[HSE06@PBE] Ca₂PBr (#166): calculated electronic band gap = 2.4 eV
[LDA] Ni₂AgGe (#225): formation energy per atom = 0.0 eV/atom